First-principles data

the reaction Rh(acac)(cod)* + O* → Rh(acac)* + cyclo[CH(O)CH2CH2CHCHCH2CH2CH]* on Rh(100) (acac: acetylacetonate, cod: 1,5-cyclooctadiene) was studied in rev-vdW-DF2 (remark: this method puts whole depositions too far uphill), where its energy of reaction with all species adsorbed separately equals 0.34 eV.

Within rev-vdW-DF2//r2SCAN+rVV10, the etch step XeF2(g) → F (on 1 Si) + XeF (on 1 Ge) (XeF2 breaking its Xe-F bond) on bare Si₀.₅Ge₀.₅(100) surface, buckled-dimer p(2×2) phase (computational cell spanning 1.22 nm² in the surface plane) (remark: not checked against measurements; one random arrangement of the alloy) is found to have an energy of reaction (infinitely separated reactants to product) of -3.76 eV.

the reaction ZrCp2Cl2* + AlCl2* → ZrCp2Cl* + AlCl3* on Al-terminated D023-ZrAl3(110) was studied in optB88-vdW//rev-vdW-DF2 (remark: this method puts whole depositions too far uphill), where its energy of reaction with all species adsorbed separately equals -0.51 eV.

Within optB88-vdW//rev-vdW-DF2, *BHN(C(CH₃)(NCH₃))(CH₃) → *BN(C(CH₃)(NCH₃))(CH₃) + *H over Ru(10-11) (remark: not checked against measurements) is found to have an energy of reaction with all species adsorbed separately of -0.55 eV.

Within rev-vdW-DF2, the transfer of one hydrogen atom from adsorbed Mo(NH₃)I₂ to the Mo/N-terminated β-Mo₂N(001) surface to leave adsorbed Mo(NH₂)I₂ (remark: this method puts whole depositions too far uphill; the program warned about an electronic state) is found to have an energy of reaction with all species adsorbed separately of -0.74 eV.